Calculated properties

B1 strontium selenide by PET-OMat-S (machine-learned potential) -> mean lattice thermal conductivity at 300 K 12.19 W/(m K), mean lattice thermal conductivity at 300 K with a single isotope of each element 12.90 W/(m K)